Simulation summary

formula & system & functional & remark & electric quadrupole coupling constant C_Q of the O-17 nucleus [MHz] \\
\hline
InGaZnO$_4$ (amorphous, quench rate = 3 K/ps) & O atom (bonded to 3 In at 2.07 to 2.18 Å), defect-free quenched configuration #2 & LAK on r2SCAN geometries & such values missed their lab check; a learned potential made the glass & 4.76 \\